Calculated properties

perovskite SrZrO3 supercell of 8 formula units with 1 Sr replaced by La and another 1 by Na, min-energy config. found, stress = 0, SG Pm, axes apc ≤ bpc ≤ cpc | LDA (remark: not checked against measurements; includes local shifts around the defects) | mean polar displacement of Zr along a: 0.000 Å | mean polar displacement of Zr along b: 0.012 Å | mean polar displacement of Zr along c: 0.029 Å
8-formula-unit perovskite BaZrO3 cell containing 1 Zr in place of Ba and 1 vacant Ba site, lowest-energy ordering among those sampled, stress-free, SG Pmm2, pseudocubic lattice parameters ordered a ≤ b ≤ c | LDA (remark: not checked against measurements; includes local shifts around the defects) | mean polar displacement of Zr along a: 0.000 Å | mean polar displacement of Zr along b: 0.000 Å | mean polar displacement of Zr along c: 0.176 Å
BaZrO3 (perovskite, 8 f.u.) with Sc-for-Zr substitution (×2) and O vacancy (×1), lowest-energy supercell configuration found, free of stress, orthorhombic Amm2, pseudocubic cell edges a ≤ b ≤ c | PBEsol (remark: not checked against measurements; functionals disagree on whether it's polar; its symmetry isn't settled; includes local shifts around the defects) | mean polar displacement of Zr along a: 0.006 Å | mean polar displacement of Zr along b: 0.006 Å | mean polar displacement of Zr along c: 0.000 Å | ionic polarization from formal charges: 0.9 μC/cm²
8-formula-unit perovskite BaZrO3 cell containing 2 La in place of Ba and 1 vacant Ba site, min-energy config. found, stress = 0, SG Pm, axes apc ≤ bpc ≤ cpc | r2SCAN+rVV10 (remark: not checked against measurements; includes local shifts around the defects) | mean polar displacement of Zr along a: 0.000 Å | mean polar displacement of Zr along b: 0.016 Å | mean polar displacement of Zr along c: 0.022 Å